Al₈CePd₄ (space group I4/mmm) | DFT-r2SCAN | volume 16 Å³ per atom
AgAlHgI₆ (space group Fdd2) | r2SCAN+D4 | volume 40 Å³ per atom
Pd₂SnY₆ (space group Immm) | DFT-r2SCAN | volume 27 Å³ per atom
Ca₃Ge₄Ir₄ (space group I4̄3m) | DFT-r2SCAN | volume 20 Å³ per atom
CsTaF6 (space group Fm-3m) | DFT-PBE | volume 31 Å³ per atom
Cu₃Ga₄Ni₉ (space group Pm3̄m) | DFT-r2SCAN | volume 11 Å³ per atom
Mg₃N₂ (space group Pn3̄m) | DFT-HSE06 | volume 12 Å³ per atom
Li3LuBi2 (space group P-3m1) | DFT-r2SCAN | volume 22 Å³ per atom